First-principles data

r²SCAN+rVV10 predicts that Co3Sn2AgIn2 (space group R3m) (remark: doubtful: it includes the strain energy of another functional's geometry) has a ΔEf of 0.3 eV per atom.
HSE06 hybrid DFT predicts that Gd₂NBi (space group P4/nmm) (remark: doubtful: it includes the strain energy of another functional's geometry) has a ΔEf of -1.3 eV per atom.
r2SCAN meta-GGA predicts that Al₂In₅N₃Sb₄ (space group R3m) has a ΔEf of 0.1 eV per atom.
DFT (PBEsol) predicts that Cr3MnO8 (space group Cm) has a ΔEf of -1.8 eV per atom.
r2SCAN meta-GGA predicts that Ni₅RuMoTa (space group Pmm2) has a ΔEf of -0.1 eV per atom.
r²SCAN-L gives In₃Rh (space group Cmcm) (remark: doubtful: it includes the strain energy of another functional's geometry) a ΔEf of -0.3 eV per atom.
HSE06 hybrid DFT predicts that GaTaZrC (space group P3m1) has a ΔEf of -0.8 eV per atom.
DFT (PBEsol) predicts that orthorhombic indium tungstate has a ΔEf of -2.0 eV per atom.
DFT-LDA gives Pb₂FeC₆P₆ (space group P3̄) (remark: doubtful: it includes the strain energy of another functional's geometry) a ΔEf of 1.2 eV per atom.
BEEF-vdW predicts that Al₂NbZr₃C₂ (space group P3m1) has a ΔEf of -0.7 eV per atom.
PET-OMat-S (machine-learned potential) gives Ni₅PdPtMn (space group P4/mmm) a ΔEf of -0.1 eV per atom.
WC gives GaCo₂Sc₃ (space group P4/mmm) (moments aligned ferromagnetically) (remark: doubtful: it includes the strain energy of another functional's geometry) a ΔEf of -0.5 eV per atom.
mBEEF predicts that Bi₂Ba₃Se₇ (space group I4/mmm) (remark: doubtful: it includes the strain energy of another functional's geometry) has a ΔEf of -1.1 eV per atom.
DFT (PBEsol) gives Ni₃Co (space group I4/mmm) a ΔEf of 0.0 eV per atom.
BEEF-vdW gives MgHgO2 (space group Pmmn) a ΔEf of -1.4 eV per atom.
DFT (PBEsol) predicts that YCu2Ni2In (space group P-4m2) has a ΔEf of -0.3 eV per atom.
PET-OMat-S (machine-learned potential) gives Ta2WN3 (space group P-6) a ΔEf of -0.8 eV per atom.
r2SCAN meta-GGA gives ordered Mg₀.₅Hg₀.₅SnSe₂ (space group Imma) (Imma configuration, 46% heteroatomic pairs) a ΔEf of -0.6 eV per atom.
HSE06 hybrid DFT gives InNi₂ (space group Cmcm) (remark: doubtful: it includes the strain energy of another functional's geometry) a ΔEf of -0.1 eV per atom.
HSE06 hybrid DFT gives SnZr₄C₂Se (space group P6̄m2) a ΔEf of -1.2 eV per atom.
r²SCAN+rVV10 predicts that GeTiS₂Te₂ (space group P3̄m1) has a ΔEf of -0.6 eV per atom.
r2SCAN meta-GGA predicts that Zn₂CoY₃ (space group P4/mmm) has a ΔEf of -0.3 eV per atom.
r2SCAN meta-GGA predicts that AlNiCoSi₂ (space group Pm) has a ΔEf of -0.5 eV per atom.
MACE-MPA-0 (machine-learned potential) gives Ag₂VTa₅ (space group P4̄m2) a ΔEf of 0.3 eV per atom.
DFT (PBEsol) predicts that ordered GeS₀.₄Se₀.₂Te₀.₄ (space group R3̄m) has a ΔEf of -0.2 eV per atom.
r²SCAN-L predicts that Sc3RuGa2Zn3 (space group P-62m) has a ΔEf of -0.4 eV per atom.
PET-OMat-S (machine-learned potential) predicts that FeTlAg₂S₄ (space group I4̄) has a ΔEf of -0.2 eV per atom.
RPA@r²SCAN gives MoTa₂O₆ (space group P3̄1m) a ΔEf of -2.4 eV per atom.
r²SCAN+rVV10 gives Sc2Pd2Ge3 (space group Cmcm) (remark: doubtful: it includes the strain energy of another functional's geometry) a ΔEf of -0.8 eV per atom.
DFT-LDA gives GaZnCuIr (space group I4̄m2) (remark: doubtful: it includes the strain energy of another functional's geometry) a ΔEf of -0.3 eV per atom.
rVV10 predicts that carbon diselenide (CSe₂) (space group P4₂/mnm) (initial structure: P41212) has a ΔEf of 0.7 eV per atom.
BEEF-vdW gives Sn₄AgAu (space group Fd3̄m) (remark: doubtful: it includes the strain energy of another functional's geometry) a ΔEf of 0.0 eV per atom.